Calculated properties

1. interstitial O near the interface of SiO$_{2}$ on the polar faces of 4H-SiC, 0.6 Å into the amorphous SiO2 from interface 2, the C face, (000-1), of 4H-SiC against SiO2, bonded to 2 Si at charge 0, bonded to 2 Si at charge -2: TASK (remark: one site in one model; shallow levels aren't counted; includes a wider rearrangement of the stack; its rebonding leaves an atom further out short of a bond; the defect moves or rebonds away from this site) q(E$_{F}$ = E$_{VBM}$), 4H-SiC 0.00 e, q(E$_{F}$ = E$_{C}$), 4H-SiC -2 e